Simulation summary

DFT-PBE run on B1 indium nitride, (110) surface plane, slab thickness = 8.3 Å finished: work function = 4.51 eV
DFT-PBEsol run on MgGePb2N4 (space group I-4), In substituting for Ge, 1 in 4 finished: density of states within about 0.4 eV of the Fermi level = 0.234 states/eV per atom
MS2 run on diamond-cubic germanium, (001) surface plane, 5.7 Å film with H-terminated surfaces finished: electron affinity = 3.08 eV
DFT-PBEsol run on AgGaTe2 (space group I-42d), (110) surface, 8.9 Å film finished: ionization energy = 5.18 eV
DFT-PBE run on Mo2SiGe (space group P21, No. 4), (100) surface plane, slab thickness = 9.9 Å finished: work function = 4.26 eV
DFT (r2SCAN) run on Pd5CdSe (space group P4/mmm, No. 123), point defect Al_Cd, 1 of 4 replaced finished: density of states within about 0.4 eV of the Fermi level = 0.338 states/eV per atom
rev-vdW-DF2 run on Sb4SSe3Te2 (space group Cm) (remark: doubtful) finished: mean electron effective mass = 0.27 m_e
r2SCAN+rVV10 run on RuCuAl4 (space group I422, No. 97), point defect Si_Al, 1 of 16 replaced finished: density of states within about 0.4 eV of the Fermi level = 0.440 states/eV per atom